DFT results

1. Au3NbSeS2Te (Cm): revTPSS electron effective mass 0.27 m_0
2. Pb4S6SeTe (R3m): rev-vdW-DF2 (remark: doubtful: it includes the strain energy of another functional's geometry) enthalpy of formation -0.21 eV per atom
3. CoCu₂ (P3̄m1): EAM (force field) second-order elastic constant C11 214.0 GPa, second-order elastic constant C12 98.95 GPa, second-order elastic constant C13 65.89 GPa, second-order elastic constant C33 246.4 GPa, second-order elastic constant C44 25.19 GPa
4. N₂OZr₂ (I4/mmm): HSE06 hybrid DFT calculated band-gap energy 2.70 eV
5. CN₂Nb₃ (Amm2): HSE06 hybrid DFT Debye temperature (elastic) 701.3 K
6. Ba₂GeNi (R3m): r2SCAN meta-GGA basal-plane ρλ 32.29 10⁻¹⁶ Ω m², ρλ figure of merit for c-axis transport 67.13 10⁻¹⁶ Ω m²
7. In₂N₅Sc₂Y (R3m): HSE06 hybrid DFT calculated smallest valence-to-conduction band gap at the same k-point 2.836 eV, harmonic mean of the directional hole effective masses 0.411 m_0
8. ordered MoS₁.₇₅Te₀.₂₅ (R3m): r2SCAN meta-GGA lowest zone-center optical phonon frequency (negative if imaginary) 45.91 cm-1
9. IrSi₂ (I4/mcm): HSE06 hybrid DFT calculated band-gap energy 0.00 eV
10. Sn₃Zn₇ (C2/m): DFT (PBEsol) lowest zone-center optical phonon frequency (negative if imaginary) 20.03 cm-1
11. MgPt₂Si₂ (C2/m): rev-vdW-DF2 atomic volume 16.8 Å³/atom
12. Br₆CsIn₂Y (R3): PET-OMat-S (machine-learned potential) G_VRH 2.12 GPa, VRH Young's modulus 5.96 GPa, second-order elastic constant C11 14.33 GPa, second-order elastic constant C12 12.05 GPa, second-order elastic constant C13 8.00 GPa, second-order elastic constant C33 12.35 GPa